DFT results

Q: What does r²SCAN+rVV10 give for rhombohedral manganese ditelluride [R-3m, rhombohedral]?
A: The net magnetic moment is 0.00 μB/atom.

Q: What does r2SCAN give for TiNiSi-type AlPdDy?
A: The plasma frequency is 3.56 eV, the rms Fermi velocity is 4.77 ×10⁵ m/s, the resistivity times mean free path is 20.0 ×10⁻¹⁶ Ω m², the lowest plasma frequency is 2.82 eV, the highest plasma frequency is 4.07 eV and the resistivity times mean free path along best axis is 16.3 ×10⁻¹⁶ Ω m².

Q: What does r2SCAN give for tetragonal Ru3CrTa4 [P4/mmm, tetragonal]?
A: The Curie temperature is 109 K, the mean field temperature is 169 K, the Curie Weiss temperature is 169 K and the magnon bandwidth is 242 meV.

Task: estimate the r2SCAN result for tetragonal GaAg12Mg3 [P4/mmm, tetragonal].
Answer: mean Bader charge (Mg) 1.57 e, mean Bader charge (Ag) -0.41 e and mean Bader charge (Ga) 0.24 e

Q: What does r²SCAN+rVV10 give for monoclinic Sn5TeSe5 [C2/m, monoclinic]?
A: The resistivity times mean free path along worst axis is 42.4 ×10⁻¹⁶ Ω m².

Task: estimate the r2SCAN result for monoclinic ordered ZrGe0.5Si0.5 [P2_1/m, monoclinic] (remark: metallic, and in good metals electrons carry most of the heat).
Answer: bulk over shear modulus 1.61, longitudinal sound speed 6.31 km/s, transverse sound speed 3.68 km/s, mean sound speed 4.08 km/s, Debye temperature 462 K and minimum lattice thermal conductivity 1.1 W/(m K)

Task: estimate the r²SCAN+rVV10 result for monoclinic RhSrSb [P2_1/c, monoclinic].
Answer: shear modulus 22.1 GPa, Young's modulus 58.8 GPa, Poisson ratio 0.33, density 6.75 g/cm³, hydrostatic bulk modulus 56.4 GPa and universal anisotropy index 0.66

Task: estimate the r²SCAN+U result for monoclinic VFeCa2O6 [P2_1/c, monoclinic].
Answer: elastic constant (C11) 299 GPa, elastic constant (C12) 128 GPa, elastic constant (C13) 120 GPa, elastic constant (C22) 295 GPa, elastic constant (C23) 120 GPa and elastic constant (C33) 315 GPa